Crystal, Symmetry, System, Method, Remark, Result, observed
orthorhombic InSbS3, "Cmc21, #36", +1.2% uniaxial strain along [010], r2SCAN+D3(BJ), -, longest distance from S to its first shell of neighbours 3.020 Å; mean transverse strain -0.079 %, -
TaPd, P4/mmm, -, r2SCAN, -, density of states within about 0.2 eV of the Fermi level 0.725 states/eV per atom; mean Fermi velocity 5.317 10⁵ m/s; shear modulus (Hill average) 78.20 GPa; Young's modulus (Hill average) 210.1 GPa; elastic constant C11 401.6 GPa; elastic constant C12 110.4 GPa, -
tetragonal KCs4CuO2Se, "P4/mmm, #123", -, PBEsol+U, doubtful, hole mass (harmonic mean over directions) 1.697 m_e, -
orthorhombic AsOF, "Pna21, #33", -, GW (G₀W₀@PBEsol), -, computed smallest direct gap 6.706 eV, -
Ca3Ag2, P-3m1, -, r2SCAN, -, volume 29.8 Å³/atom, -
TiPtZn, P4mm, -, PBEsol, -, computed band gap 0.00 eV, -
monoclinic CdHg4SeS2Te2, "Cm, #8", -, optB88-vdW, -, volume 31.1 Å³/atom, -
orthorhombic SeO2, "Ama2, #40", -, PBEsol, -, density 4.085 g/cm³; mean distance to the nearest neighbour 1.695 Å; lattice constant a 5.106 Å; lattice constant b 7.339 Å; mean distance from the Se site to its 3 nearest neighbours 1.756 Å, "SeO2 (selenolite, tetragonal, P42/mbc): density 4.161 g/cm³ (299 K, X-ray diffraction)"
tetragonal Sr2CaO2ClBr, "I4mm, #107", -, PBEsol, -, bulk modulus 57 GPa, -
trigonal NaRhS2, "P-3m1, #164", -, PBEsol+SOC, -, hole mass (harmonic mean over directions) 1.305 m_e, -
rhombohedral ScIn3Te6, "R3, #146", -, r2SCAN, -, computed smallest direct gap 0.431 eV, -
cubic Rb2VMnF6, "Fm-3m, #225", -, PBEsol, -, energy of formation -2.54 eV/atom, -
tetragonal LiBSnO4, "I-4, #82", -, MACE-MPA-0+D3(BJ) (machine-learned potential), -, elastic constant C44 38.82 GPa; Poisson's ratio (Hill average) 0.313; longitudinal speed of sound in a polycrystal 5.409 km/s; transverse speed of sound in a polycrystal 2.822 km/s; elastic Debye temperature 422.2 K, -
chalcopyrite CdGeP2, "I-42d, #122", -0.5% uniaxial strain along [001], HSE06, -, lowest optical phonon at the zone centre (negative if imaginary) 66.68 cm⁻¹, -
SrZn2GaSi, I4mm, -, HSE06, -, energy of formation -0.36 eV/atom, -
tetragonal TaZnGaMg, "I-4m2, #119", -, PBEsol, -, bulk modulus 112 GPa, -